DFT results

We ran PBEsol+D3(BJ) on orthorhombic CuSiO₃ (No. 51) ((001) plane strained biaxially by -1.6%) (remark: not the ground state) and found that its largest spin moment on one atom is 0.628 μB. When orthorhombic PbMgSn₃Se₂Te₃ (No. 38) (+1% biaxial strain in (001), no Poisson relaxation) is calculated with HSE, the computed band gap is 0.67 eV.